When CHfN4Zr4 in R-3m (+3% biaxial strain parallel to (11-20)) is calculated with LDA, the c lattice constant is 40.53 Å, the crystallographic density Dx is 8.319 g cm⁻³, the ⟨dNN⟩ is 2.270 Å, the d_min(Zr–first shell) is 2.272 Å, the largest Zr–ligand distance in the first coordination shell is 2.385 Å and the strain along the (11-20) plane normal is -1.835 %.
When ordered W0.5Mo0.5S2 in P-6m2 (under uniaxial strain of -2.4% in the [11-20] direction) is calculated with PBE+D3(BJ), the c lattice constant is 12.14 Å, the crystallographic density Dx is 6.619 g cm⁻³, the ⟨dNN⟩ is 2.391 Å, the d_min(S–first shell) is 2.387 Å, the largest S–ligand distance in the first coordination shell is 2.414 Å and the average Poisson strain is 0.403 %.